Computed values

## ordered Ga$_{0.2}$In$_{0.8}$P$_{0.8}$As$_{0.2}$ (R3m, #160)
HSE03 results
theoretical band gap: 0.72 eV

## gamma-Li$_3$AsO$_4$ (Pnma, #62), (001) biaxial strain, ε = -1.5%
PBE0@PBE results
theoretical band gap: 6.88 eV

## hexagonal Rb$_3$Sb (P6$_3$/mmc, #194), (0001) biaxial strain, ε = +1.2%
PBE0@PBE results
theoretical band gap: 1.26 eV
expt.: unstrained Rb3Sb (β, cubic): band gap 1.0 eV

## AlB2-type TiB2 (P6/mmm), +1.12% shear strain between [0001] and [1-100]
DFT (PBEsol) results
theoretical band gap: 0.00 eV
expt.: unstrained TiB2 (P6/mmm): band gap 0 eV (a metal, no gap)

## ordered Na$_{0.5}$Li$_{0.5}$Ta$_{0.5}$Nb$_{0.5}$O$_3$ (R3, #146), under uniaxial strain of +3.6% in the [0001] direction
HSE06@PBE results
theoretical band gap: 6.22 eV

## ordered PbS$_{0.25}$Se$_{0.25}$Te$_{0.5}$ (Pmm2, #25), (001) biaxial strain, ε = +0.8%
DFT (PBE) results
theoretical band gap: 0.48 eV

## ZrHf$_2$SSe$_5$ (P3m1, #156), under uniaxial strain of +1% in the [0001] direction
GW (G0W0@PBE) results
theoretical band gap: 1.04 eV

## magnesium oxide MgO (Fm$\bar{3}$m, #225), (001) biaxial strain, ε = -2.4%
GW (G0W0@LDA) results
theoretical band gap: 7.50 eV
expt.: unstrained MgO (Fm-3m): band gap 7.8 eV (direct)